formula  case  functional  remark  result
InGaZnO4 quenched into the amorphous state at 3 K ps⁻¹  Ga atom (bonded to 4 O; 3.61 Å from the defect) at an O vacancy (charge 0; the missing O was bonded to 3 In; nearest metals In at 1.9 Å, In at 2.0 Å, In at 2.1 Å, Zn at 2.9 Å and Ga at 3.4 Å)  DFT (r2SCAN)  not checked against measurements; a learned potential made the glass; with the core hole its sign may differ  initial-state Ga 1s binding-energy shift (relative to its element's mean in the defect-free film) -0.42 eV; initial-state Ga 1s binding-energy shift (relative to the same atom without the defect) 0.02 eV
amorphous Al2O3 film surface with an areal OH density of 7.2/nm²  WCl5 adsorbed on a full inhibitor layer of acetylacetone (enol) (bound by Hacac + OH* → C5H7O2* + H2O; 3.6 per nm²), in-plane cell area 1.11 nm²  transition-state theory on HSE06-D3(BJ)//r²SCAN+rVV10  not checked against measurements; one patch of a glass that a learned potential made; the slab has a lower form; with estimated vibrations  Arrhenius activation energy of molecular desorption (400 °C) 0.59 eV; log10 of the rate constant of molecular desorption in s⁻¹ (250 °C) 10.9; log10 of the rate constant of molecular desorption in s⁻¹ (400 °C) 12.2; log10 of the rate constant of molecular desorption in s⁻¹ (550 °C) 13.0
HCOO adsorbed on Rh(211)  slab cell with a surface area of 1.07 nm²  RPBE//rev-vdW-DF2  -  mean formation energy per adsorbate (0.9 per nm², against H2O(g), CH4(g) and H2(g)) 1.43 eV; mean formation energy per adsorbate (2.8 per nm², against H2O(g), CH4(g) and H2(g)) 1.48 eV; mean formation energy per adsorbate (3.7 per nm², against H2O(g), CH4(g) and H2(g)) 1.65 eV; mean formation energy per adsorbate (4.7 per nm², against H2O(g), CH4(g) and H2(g)) 1.75 eV; mean formation energy per adsorbate (5.6 per nm², against H2O(g), CH4(g) and H2(g)) 1.83 eV; mean formation energy per adsorbate (6.6 per nm², against H2O(g), CH4(g) and H2(g)) 2.14 eV
gaseous Ir(O)H2  name: dihydridooxoiridium  r²SCAN-D4//ωB97X-D3(BJ)  not checked against measurements  vertical ionization energy 9.56 eV; adiabatic ionization energy 9.02 eV; vertical electron affinity 1.84 eV; adiabatic electron affinity 2.04 eV; anion vertical detachment energy 2.23 eV